DFT results

Crystal; Space group; Case; Theory; Remark; Result
Hf3N4(201) surface; C2/m, #12; N-terminated, with Hf beneath, from the bulk band edges; r2SCAN; -; IP 5.6 eV
cubic Y2O3; -; substitutional Si on the Y site complexed with substitutional Si on the Y site; r2SCAN; "the host may rearrange around Si_Y–Si_Y(0); the host may rearrange around Si_Y–Si_Y(-2)"; (0/2-) CTL above the VBM 4.19 eV
Ta6Mg3O11(01-11) surface; P-3m1, #164; terminated by a half layer of Mg, with Ta beneath; r2SCAN; -; work function φ 2.0 eV
ordered W0.5Mo0.5Se2; P-6m2, #187; substitutional Re on the W site, in the growth regime where the defect forms most readily; r²SCAN+rVV10 with HSE06 band edges; -; "formation energy at the VBM for charge state +1 -0.08 eV; formation energy at the VBM for charge state 0 0.99 eV; formation energy at the VBM for charge state -1 2.77 eV"
BaSb2Se4; P2_1/c, #14; substitutional Eu on the Sb site, 4e site (0.4, 0.03, 0.59); r²SCAN+rVV10 with HSE06 band edges; -; "number of unpaired electrons (q = 0) 6; number of unpaired electrons (q = -1) 7"
SnPuOSe2; P4/nmm, #129; -; r²SCAN+rVV10; -; "site-projected magnetic moment of Pu 4.10 Bohr magnetons; site-projected magnetic moment of O -0.05 Bohr magnetons"
ZnCu2GeTe4; I-4, #82; substitutional Al on the Ge site, in the growth regime where the defect forms most readily; r²SCAN+rVV10 with HSE06 band edges; -; E_form (EF at midgap) 0.08 eV
Ga0.625Fe0.375P; F-43m, #216; random solid solution; r2SCAN; -; "mixing enthalpy 54.0 meV/atom; mixing enthalpy interaction parameter 0.461 eV per shared site; density 4.00 g/cm3; V/V_Vegard − 1 5.0 %"
SrVAs2O8(001) surface; C2/m, #12; terminated by a half layer of Sr, with O beneath, from the bulk band edges; HSE06; -; IP 5.8 eV
h-BN; -; N antisite on the B site complexed with a B vacancy defect; r2SCAN; -; "(+/0) CTL above the VBM 1.08 eV; (0/-) CTL above the VBM 2.86 eV; (-/2-) CTL above the VBM 3.55 eV"
ordered CdSe0.5S0.5(10-10) surface; P3m1, #156; CdS-terminated, with CdSe beneath, from the bulk band edges; HSE06; -; IP 6.3 eV
NbV2B4; Immm; (011) surface, ending in B over B and V; r2SCAN; -; perpendicular relaxation of the outermost boron atoms away from the slab's central plane -0.13 Å
Nd3Au3Bi4; I-43d; (211) surface, ending in Bi over Nd and, on the other side, ending in Au over Bi; r²SCAN+rVV10; -; "average surface energy of the two slab faces 1.07 J/m²; isotropic part of the mean tensile surface stress 1.3 N/m"
AlNaP2S6(110) surface; Fdd2, #43; terminated by 2 S (out of 6 S), with 4 S (out of 6 S) and P beneath; r2SCAN; -; "energy of occupied surface states above the valence band maximum 0.88 eV; average surface stress (fxx + fyy)/2 (positive in tension) 0.2 N/m"
Cu2BaSb2(101) surface; I4/mmm, #139; Sb-terminated, with Cu, Ba and Sb beneath; r2SCAN; -; perpendicular relaxation of the outermost antimony atoms away from the slab's central plane 0.03 Å
BeHgTe2; I-42d, #122; Hg antisite on the Te site; HSE06; further charges may be stable; "(2+/0) CTL above the VBM 0.83 eV; (2+/0) CTL below the CBM 1.08 eV; (0/2-) CTL above the VBM 1.43 eV; (0/2-) CTL below the CBM 0.48 eV"
InPS4(100) surface; I-4, #82; S-terminated, with S and InP beneath, from the bulk band edges; r2SCAN; -; IP 6.7 eV
Sr3Te2S; I4/mmm; Sr vacancy, site 2a at 0 0 0, in the growth that favours it most; r²SCAN+rVV10 with HSE06 band edges; -; E_form (EF at midgap) 0.71 eV
Ag2P3; C2/m; P vacancy, site 8j at 0.17 0.38 0.68, in the growth that favours it most; r²SCAN with HSE06 band edges; -; E_form (EF at midgap) 1.78 eV
Zr3SiO8(001) surface; I-42m, #121; terminated by 2 O, with ZrSi beneath, from the bulk band edges; HSE06; -; IP 8.7 eV
AgPO3; P21/c; (10-2) surface, ending in O over O and AgO; r2SCAN; -; perpendicular relaxation of the outermost oxygen atoms away from the slab's central plane -0.06 Å
ceria (CeO2); Fm-3m, #225; O vacancy defect; r2SCAN; a lower state of v_O(+1) may be missing; (2+/+) CTL above the VBM 2.13 eV
ordered Sn0.75Ge0.25O2(001) surface; Immm, #71; terminated by 2 O, with Sn3GeO4 beneath, from the bulk band edges; r2SCAN; -; IP 8.0 eV
InSiTe3; P-31m, #162; neutral Te vacancy defect, tellurium-rich environment; r²SCAN+rVV10; -; "ΔEf without atomic relaxation 2.29 eV; change in total magnetic moment 0.0 Bohr magnetons"